Hf2 N4 Ti1 V1 (space group No. 25), in the unit cell of Hf$_2$ZrTiN$_4$; optB86b-vdW; electronic DOS in a window of about ±0.2 eV centered on the Fermi energy: 0.480 states/eV per atom; spin polarization near the Fermi level: 15.54 %; largest atomic spin magnetic moment: 1.224 μ_B
ordered GaTe$_{0.25}$Se$_{0.25}$S$_{0.5}$ (space group No. 8), (100)-plane biaxial strain: -1%; HSE06+D3(BJ); mean atomic volume: 24 Å3/atom